Simulation summary

At the DFT-r2SCAN level, monoclinic Pb5ZnSe6 (C2/m) (+1% uniaxial deformation along [001]) shows a longest Zn–neighbour distance in the first coordination sphere of 2.447 Å and a ⟨ε⊥⟩ of -0.281 %.